- B3N6NaSr4 [Im-3m, no. 229]: r²SCAN magnetization M 0.0 μB per atom
- suolunite (Ca2Si2O5(OH)2·H2O) [Fdd2, no. 43]: r²SCAN magnetization M 0.0 μB per atom
- IrLiSn4 [I4/mcm, no. 140]: r²SCAN magnetization M 0.0 μB per atom
- F4Tl2Zn [I4/mmm, no. 139]: HSE magnetization M 0.0 μB per atom
- Ge2Ni2Yb [I4/mmm, no. 139]: r²SCAN magnetization M 0.0 μB per atom
- NbO4Rh [I-4m2, no. 119]: vdW-DF-cx magnetization M 0.0 μB per atom
- BaGe3Zn [I-4m2, no. 119]: GGA-PBEsol magnetization M 0.0 μB per atom
- SSe5 [P2/c, no. 13]: rev-vdW-DF2 magnetization M 0.0 μB per atom
- ScMg [Fd-3m]: r²SCAN (remark: the magnetic order is undecided) magnetization M 0.0 μB per atom
- F2H2K2Pt [I4/mmm, no. 139]: r²SCAN magnetization M 0.0 μB per atom
- AgNbRb2Se4 [Fddd, no. 70]: r2SCAN+rVV10 magnetization M 0.0 μB per atom
- CdLaSb2 [P4/nmm, no. 129]: r²SCAN magnetization M 0.0 μB per atom
- PtSbS [Pmn21]: r²SCAN magnetization M 0.0 μB per atom
- DyCoIn5 [P4/mmm]: r²SCAN (remark: 4f moments left out) magnetization M 0.0 μB per atom
- AsBiSc2 [R-3m, no. 166]: r2SCAN+rVV10 magnetization M 0.0 μB per atom
- DyReSi2 [Cmcm]: r²SCAN (remark: 4f moments left out) magnetization M 0.0 μB per atom
- Rh2ZnH2 [Imm2]: GGA-PBEsol magnetization M 0.0 μB per atom
- NbRu [P4/mmm, no. 123]: r²SCAN (remark: the magnetic order is undecided) magnetization M 0.2 μB per atom
- Ca6N2SeSi [Cmmm, no. 65]: HSE magnetization M 0.0 μB per atom
- Sc7Si6Zr3 [Amm2, no. 38]: r²SCAN magnetization M 0.0 μB per atom
- Cl2O5W2 [Cmm2, no. 35]: r2SCAN+U+rVV10 magnetization M 0.0 μB per atom
- rubidium zinc fluoride (RbZnF3) [P6_3/mmc, no. 194]: r²SCAN magnetization M 0.0 μB per atom
- GaAl [C2/m]: r²SCAN magnetization M 0.0 μB per atom
- Al4HfTiZn2 [P4/mmm, no. 123]: r²SCAN magnetization M 0.0 μB per atom
- AsCsMoO6 [Pnma, no. 62]: r²SCAN magnetization M 0.0 μB per atom
- CuH2Rh [P3m1, no. 156]: r²SCAN magnetization M 0.0 μB per atom
- KSr3BiO6 [R-3c]: r²SCAN magnetization M 0.0 μB per atom
- OsRe3SiV3 [R-3m, no. 166]: r²SCAN magnetization M 0.0 μB per atom
- AgRa2Te4Tl [I-42m, no. 121]: r²SCAN magnetization M 0.0 μB per atom
- Ag2NbO6Ta [P2_1, no. 4]: r²SCAN magnetization M 0.0 μB per atom
- CuSe3ThTl [Cmcm, no. 63]: r2SCAN+rVV10 magnetization M 0.0 μB per atom
- LaLuPd2Si6 [P4mm, no. 99]: r²SCAN magnetization M 0.0 μB per atom